formula & space group & system & experiment & theory & remark & result \\
\hline
β-quartz SiO$_2$ & - & -3% axial strain in the [1-100] direction & - & DFT (PBEsol) & - & E(ε) − E(0) 4.875 meV atom⁻¹; applied uniaxial stress (σ > 0 for tension) -3.481 GPa \\
Ni$_7$Ca$_3$C$_2$ & P6$_3$/mmc, no. 194 & - & - & DFT (PBE) & - & magnetic moment 0.00 μB per atom \\
HfGe$_2$SiO$_8$ & Pm, no. 6 & at the lattice parameters of HfSn$_2$SiO$_8$ & - & PBE0@PBE & - & calculated direct gap E$_g$,dir 3.083 eV \\
CdLiPO$_4$ & I-4, no. 82 & - & - & DFT (PBE) & - & c$_{33}$ 72.69 GPa; c$_{44}$ 27.40 GPa; Poisson's ratio (Voigt–Reuss–Hill average) 0.336; polycrystalline P-wave velocity 4.833 km/s; aggregate shear-wave velocity V$_S$ 2.402 km/s; Debye temperature from elastic wave velocities 334.8 K \\
SnHfS$_4$ & C2/m, no. 12 & - & - & rev-vdW-DF2 & - & cell parameter a 13.23 Å; b-axis length 3.641 Å; unit cell dimension c 6.394 Å; volumetric mass density 5.180 g cm⁻³; average distance from each atom to its closest neighbor 2.558 Å; conventional-cell β 117.7 ° \\
AgAlO2 & Pna21 & - & - & DFT (PBEsol) & - & frequency of the lowest Γ-point optical mode (negative values denote imaginary frequencies) 46.73 1/cm \\
Ni$_3$Fe & I4/mmm, no. 139 & - & Ni3Fe (Pm-3m): ordered moment 3 μB (for Fe, ordered alloy, approximate value, neutron scattering) & DFT (PBE) & - & electronic density of states near the Fermi level (within about 0.2 eV) 1.016 states/eV per atom; avg. Fermi velocity v$_F$ 2.351 10⁵ m/s; spin polarization near E$_F$ -68.66 %; largest single-site spin moment (m$_{max}$) 2.829 μ_B; ħω_p (directional average) 5.491 eV; ħω_p,ab 5.426 eV \\
Nb$_2$Sc$_2$CN$_3$ & R-3m, no. 166 & - & - & PET-MAD-S 1.6 (machine-learned potential) & - & c$_{44}$ 147.6 GPa \\
CoFe$_7$ & P2/m, no. 10 & - & - & MACE-MPA-0 (machine-learned potential) & - & volume 11.8 Å³/atom \\
La2SSe2 & P-6m2 & -2.4% biaxial strain in the (10-10) plane & - & DFT (PBE) & - & E(ε) − E(0) 8.717 meV atom⁻¹; ⟨σ$_∥$⟩ (tension positive) -1.666 GPa \\
Hg$_5$PbS$_6$ & Pm, no. 6 & - & - & r2SCAN meta-GGA & doubtful: it includes the strain energy of another functional's geometry & formation energy from the elements -0.25 eV per atom \\
AlKSTe & Pmm2, no. 25 & - & - & MACE-MPA-0 (machine-learned potential) & - & formation energy from the elements -0.88 eV per atom \\